DFT results

According to HSE06 on r²SCAN+rVV10 geometries, wurtzite MgO with 8 Be for Mg in 16 formula units (lowest-energy configuration found, zero stress) (remark: not checked against measurements; the rock-salt cell is probably only metastable; the rock-salt cell is far from its ideal form; the wurtzite cell's phonons weren't tested) has an energy relative to the rock-salt phase of -247.8 meV per formula unit.
According to PBEsol, wurtzite MgO with 6 Be for Mg in 16 formula units (single quasi-random supercell, zero stress) (remark: not checked against measurements; the rock-salt cell is probably only metastable; the rock-salt cell is far from its ideal form; the wurtzite cell's phonons weren't tested) has an energy relative to the rock-salt phase of -79.8 meV per formula unit.
At the PBEsol level, wurtzite MgO (relaxed to zero stress) (remark: not checked against measurements; the wurtzite cell's phonons weren't tested) shows an energy relative to the rock-salt phase of 132.8 meV per formula unit.
According to r²SCAN+rVV10, wurtzite ZnO (relaxed to zero stress) (remark: not checked against measurements; the wurtzite cell's phonons weren't tested) has an energy relative to the rock-salt phase of -148.6 meV per formula unit.